InGa5As3Sb3 in P3m1 (+2.4% biaxial strain in the (0001) plane) was studied in r2SCAN meta-GGA, where its strain normal to the (0001) plane equals -1.179 %. Within DFT (PBEsol), NbW3Ti2C3 (niobium tungsten titanium carbide) in #156 (on the lattice of NbW3Mo2C3) is found to have a resistivity from phonons at 300 K (in the basal plane) of 31.63 μΩ cm, a resistivity from phonons at 300 K (along c) of 33.65 μΩ cm, an electron-phonon coupling constant λ of 0.373 and an electrons' mean free path at 300 K of 6.912 nm.